{"compound": "orthorhombic Cs2HfS3", "space_group": "Cmcm, orthorhombic", "system": "temperature: 50", "method": "r2SCAN+rVV10", "r2SCAN BTE lattice thermal conductivity along c at 50 K [W m-1 K-1]": 4.28}
{"compound": "BaHgS2", "space_group": "Pmc21", "system": "temperature: 50", "method": "r2SCAN", "r2SCAN BTE lattice thermal conductivity along c at 50 K [W m-1 K-1]": 7.29}